Crystal & Space group & System & Functional & Remark & Result \\
\hline
Mg$_5$SeS$_4$ & I4/mmm, #139 & - & DD-r²SCANH with spin-orbit coupling & - & DD-r²SCANH direct–fundamental gap difference E$_g$,dir − E$_g$ 0.14 eV \\
PrBi3Se6 & P21/m & - & HSE06 hybrid DFT & 4f levels left out & calculated lowest direct bandgap 1.35 eV \\
Mn$_3$WO$_6$ & R$\bar{3}$, #148 & gap: HSE06, wavelength: 589, thickness: 500 & r²SCAN with independent particles and HSE06's gap, where absorption reaches 1 per μm & - & absorption onset (α = 1 μm⁻¹) 2.82 eV \\
La$_3$Mo$_2$O$_{10}$ & P1, #1 & - & r²SCAN+U & - & cell volume per atom 14.4 Å³ per atom \\
Zn$_4$TeS$_3$ & P$\bar{4}$3m, #215 & - & G0W0@r²SCAN & - & G0W0 onset of fast impact ionisation for electrons 8.23 eV; calculated G0W0 band gap used for the impact ionization rates 2.60 eV; hole energy at the onset of rapid impact ionization from G₀W₀ 10.8 eV; hot-electron lifetime 15 eV above the conduction band edge (G0W0) 0.69 fs \\
pseudobrookite Sc$_2$TiO$_5$ & - & (110)-oriented surface & r2SCAN meta-GGA & - & ionization potential (IP) 6.44 eV \\
Zr$_4$GaC$_2$ & P6$_3$/mmc, #194 & - & r2SCAN meta-GGA & - & bulk elastic modulus 132 GPa \\
La$_2$Ga$_2$Ge$_3$ & C2/m, #12 & - & r²SCAN, quasi-harmonic to first order & - & mean linear thermal expansion coefficient at 300 K from r2SCAN 13.1 ppm/K; mean α$_L$ (r²SCAN, 300–1000 K) 13.5 ppm/K; average Grüneisen parameter at 300 K (r2SCAN) 1.53; r2SCAN thermal pressure coefficient at 300 K 2.59 MPa/K \\
monoclinic potassium hexachlororuthenate(IV) & #12 & (1 1 $\bar{1}$) surface & r2SCAN meta-GGA & - & surface energy 0.09 J/m2 \\
CdAlSbTe & Pmm2, #25 & temperature: 300, grain: 20 & r2SCAN meta-GGA & - & κ$_{ph}$ ∥ c (300 K, BTE, r2SCAN) 4.85 W m⁻¹ K⁻¹ \\
CsBaBr$_3$ & R3c, #161 & - & a model fitted to full electron-phonon transport (PBEsol, on bands fitted to HSE06's, with spin-orbit coupling) & - & peak directionally averaged thermoelectric power factor for holes, predicted by a model fit to full matrix elements 0.7 μW/(cm K²) \\
α-magnesium bismuthide & P$\bar{3}$m1, #164 & (0001)-oriented surface & r²SCAN+rVV10 & - & surface energy 0.45 J/m2 \\